Simulation summary

Compound & Symmetry & Functional & Hole mass (harmonic mean over directions) [m_e] \\
\hline
C$_4$O$_2$S$_4$ & P2$_1$/c & LDA & 4.008 \\